{"formula": "Cd4Te3Se", "sg": "No. 8", "xc": "LAK", "remark": "doubtful: it includes the strain energy of another functional's geometry", "formation energy from the elements [eV per atom]": -0.64}